α-cristobalite SiO2(101) slab with single (Q3) silanols at a coverage of 4.9 nm⁻², C atom (bonded to H, 2 C and Sc; C-C 1.42 to 1.43 Å, C-Sc 2.44 Å) of intact adsorbed Sc(MeCp)3, areal coverage of 0.61 per square nanometer / r2SCAN ΔSCF on r2SCAN+rVV10 geometries (remark: its lab check passed, but had no case like this; partly dissociated, with a bond stretched by over 18%) / C 1s BE (vs. E_vac of the adsorbate-free surface, one-point calibration to experiment) 288.33 eV
substrate-free HfO2 film with a thickness of 8 cation layers, cut parallel to the (011) plane of the polar Pca21 crystal, polar c axis, 1×2 supercell, 3 F⁻ adsorbed on the positive surface and as many O replaced by F on the negative surface per 74 Å² cell / r2SCAN+rVV10 (remark: not checked against measurements; the bare film is only metastable; it may have no barrier to the lower form; only metastable) / IP − IP_bare (each from the bulk valence band edge and averaged over both faces) 0.99 eV